Calculations on the MgMnGe (100) surface (space group P4/nmm, tetragonal) (slab thickness = 9.6 Å) with DFT-r2SCAN yield a calculated bandgap of 0.0 eV.
Calculations on the (110) surface of Y3Cu (space group P4/mmm) (12.2 Å film) with LDA (VWN) (remark: doubtful: it includes the strain energy of another functional's geometry) yield an E_surf of 1.1 J m-2.
Calculations on La₂PdZn (space group P2₁/m, monoclinic) with HISS yield a density of states within about 0.4 eV of the Fermi energy of 0.700 states/eV per atom.
With DFT-PBEsol, we obtain for the TiTa₂Nb₂ (110) surface (space group C2/m, monoclinic) (slab thickness = 4.3 Å) an E_surf of 2.6 J m-2.